DFT results

## acetic acid adsorbed on β-Si3N4(0001) with 6.0 OH and 6.0 NH per nm², coverage 0.67 per nm², intact
HSE06-D3//r²SCAN+rVV10 results
remark: not checked against measurements; the surface is metastable, as it has a lower form
E_slab+ads − E_slab − E_ads,free: -0.79 eV

## SiH(NMe2)3 adsorbed on fluorinated α-Al2O3(0001), with 15.3 bridging F per nm², coverage 0.73 per nm², intact
ωB97M-V//r²SCAN+rVV10 results
remark: not checked against measurements
E_slab+ads − E_slab − E_ads,free: -0.54 eV